Calculated properties

* rutile-type CoF2, biaxially strained by -3.6% in the (001) plane: DFT-HSE06 computed band gap Eg 4.93 eV
* trigonal InGaNAs [P3m1], uniaxial [0001] strain of +1%: DFT-PBE average DOS within approximately ±0.2 eV of the Fermi level 0.113 states/eV per atom
* Rh3Al [P-6m2]: MACE-MPA-0 (machine-learned potential) mean atomic volume 14.0 Å³/atom
* trigonal HgZn5S6 (mercury zinc sulfide) [P3m1]: Stillinger-Weber (force field) C44 20.97 GPa, VRH Poisson's ratio 0.367, isotropic aggregate VP 4.736 km s⁻¹, polycrystalline transverse sound velocity 2.171 km s⁻¹, θD from elastic constants 265.7 K
* cubic MnAl intermetallic [Pm-3m], shear strain of +4.5% between the [110] and [001] directions: DFT (LDA) average DOS within approximately ±0.2 eV of the Fermi level 1.040 states/eV per atom, Fermi velocity averaged over the Fermi surface 2.732 10⁵ m/s, electron spin polarization in an energy window around EF -80.90 %, maximum local spin moment 1.692 Bohr magnetons, energy difference ΔE with respect to the unstrained lattice 9.524 meV atom⁻¹, shearing stress 5.736 GPa; vs experimental value: unstrained MnAl (τ, P4/mmm): ordered moment = 1.94 μB (for Mn)
* trigonal ScIn2N3 (scandium indium nitride) [P3m1]: PW91 CBM effective mass 0.14 m0
* In2GeSiO7 [Cm], -1.6% biaxial strain in the (100) plane: DFT-PBEsol energy difference ΔE with respect to the unstrained lattice 3.989 meV atom⁻¹, average in-plane normal stress (+ tensile, − compressive) -3.048 GPa
* orthorhombic Ta2O5 (tantalum oxide) [Pmmn]: DFT-PBEsol arithmetic mean of the Voigt and Reuss shear moduli 58.93 GPa, Hill-averaged Young's modulus 162.0 GPa, VRH Poisson's ratio 0.375, isotropic aggregate VP 6.219 km s⁻¹, polycrystalline transverse sound velocity 2.784 km s⁻¹; vs experimental value: Ta2O5 (phase not stated): shear modulus = 58 GPa (effective C44 of textured sputtered film, surface acoustic waves), Young's modulus = 144 GPa (film, dual ion beam sputtered, after annealing), Poisson's ratio = 0.29 (film), longitudinal speed of sound = 4.8 km/s (textured sputtered film, surface acoustic waves), transverse speed of sound = 2.6 km/s (textured polycrystalline sputtered film)
* tetragonal Mn2Fe3PdNi4 intermetallic [P4mm]: DFT (LDA) average DOS within approximately ±0.2 eV of the Fermi level 0.897 states/eV per atom, electron spin polarization in an energy window around EF -44.79 %, maximum local spin moment 3.444 Bohr magnetons
* Ge2PbC3, ultrathin sheet, biaxial strain ε∥ = +1.2%: DFT-PBEsol (remark: doubtful) electron work function 4.27 eV
* MgCdZn2O4 [P3m1], +0.75% biaxial strain in the (11-20) plane: DFT-PBE lattice parameter a 3.364 Å, cell parameter along the c axis 11.07 Å, mass density 5.111 g cm⁻³, mean distance to the closest neighbouring atom 2.019 Å, shortest O–X distance (X in the first shell) 1.983 Å, largest O–ligand distance in the first coordination shell 2.248 Å
* tetragonal Mg2Co3Pd3C2 (magnesium cobalt palladium carbide) [P-4m2]: LAK (remark: doubtful: it includes the strain energy of another functional's geometry) formation energy per atom 0.22 eV per atom